{"compound": "(100) orthorhombic CaHgF4 surface", "space_group": "Cmmm, No. 65", "system": "t_film = 10.9 Å", "method": "DFT-PBEsol", "VBM depth below vacuum [eV]": 7.8}